Computed values

With LDA, we obtain for Fe2RuNi2Cu (C2) (parallel spins) a net magnetic moment μ of 0.66 μ_B/atom.
With HSE06+D3, we obtain for Bi3SbSeTe5 (Pm) (biaxially strained by +0.5% in the (001) plane) a unit cell dimension a of 7.495 Å, a unit-cell edge length b of 4.328 Å, a c-axis lattice parameter of 10.53 Å, a ρ of 7.333 g/cm³, a ⟨dNN⟩ of 3.016 Å and a shortest Sb–neighbor distance in the first coordination shell of 2.937 Å.
Calculations on Cd2Sn2SSeTe2 (R3m) with PBEsol yield a density of states N(E) averaged over approximately EF ± 0.2 eV of 0.115 states/eV per atom.
Calculations on Sn2Pb2SeTe3 (Cmmm) (3 GPa) with MACE-MPA-0 (machine-learned potential) yield a V/N of 30.8 A^3/atom.